We ran r²SCAN+rVV10 on the Mössbauer signal from 119Sn nuclei in SnN2Te2 (space group C2/m, No. 12) and found that its isomer shift against CaSnO3 or SnO2 (Sn) is 1.67 mm/s, its quadrupole splitting (Sn) is 0.03 mm/s, its field gradient Vzz (Sn) is -0.33 ×10²¹ V/m² and its field gradient's asymmetry (Sn) is 0.38.
When SrPd2Al8 (space group C2/m, No. 12) is calculated with DFT-r2SCAN, the unscreened plasma energy of free electrons is 4.77 eV, the least unscreened plasma energy over polarisations is 4.25 eV, the lowest plasmon is 14.80 eV, the plasmonic quality −ε1/ε2 at 633 nm is 0.13, the sunlight absorbed by an opaque piece is 37 % and the daylight through a 10 nm film is 21 %.
When Y3Si2O6Cl5 (space group C2/m) is calculated with DFT-r2SCAN, the bulk modulus is 59 GPa.
When Sb2Se (space group P21/m, No. 11) is calculated with DFT-HSE06, the calculated band gap with spin-orbit coupling is 0.00 eV.
When Zr2Zn2In (space group P4/mbm, No. 127) is calculated with DFT-r2SCAN, the reflectance (450 nm) is 50 %, the reflectance (550 nm) is 50 %, the reflectance (633 nm) is 52 % and the reflectance (650 nm) is 52 %.
When Ag2Au9Zn4 (space group P-3m1, No. 164) is calculated with DFT-r2SCAN, the electrons per atom (filled shells, Ag 4d) is 9.9, the band centre from the Fermi level (filled shells, Ag 4d) is -4.51 eV, the electrons per atom (filled shells, Au 5d) is 9.8, the band centre from the Fermi level (filled shells, Au 5d) is -4.66 eV, the electrons per atom (filled shells, Zn 3d) is 10 and the band centre from the Fermi level (filled shells, Zn 3d) is -7.71 eV.
When HfPd7Sb2 (space group I4/mmm, No. 139) is calculated with DFT-r2SCAN, the states at Fermi level with spin-orbit coupling is 0.30 per eV per atom.
When La2MnO2Se2 (space group Cmc21, No. 36) is calculated with DFT-r2SCAN, the magnetic moment is 0.00 μB/atom.
When Y4PdPt3 (space group Pm) is calculated with DFT-r2SCAN, the nearest neighbours (Y–Pt) is 2.86 Å, the nearest neighbours (Pd–Pt) is 2.87 Å and the nearest neighbours (Y–Pd) is 2.89 Å.
We ran DFT-r2SCAN on Ti5Nb2Mo4 (space group P-1, No. 2) and found that its nearest neighbours (Ti–Mo) is 2.53 Å and its nearest neighbours (Nb–Mo) is 2.67 Å.
When CaYIr (space group F-43m, No. 216) is calculated with DFT-HSE06, the calculated band gap with spin-orbit coupling is 0.09 eV.
We ran DFT-r2SCAN on Hg2P2O7·2H2O (space group P-1, No. 2) and found that its bulk over shear modulus is 2.18, its longitudinal sound speed is 3.53 km/s, its transverse sound speed is 1.88 km/s, its mean sound speed is 2.10 km/s, its Debye temperature is 280 K and its minimum lattice thermal conductivity is 0.81 W/(m K).